Within r2SCAN, of the electrons alone, at long wavelengths, monoclinic CsHgScSe3 (space group P2_1/m) is found to have a n_max − n_min of 0.644 and an optical index n of 2.513.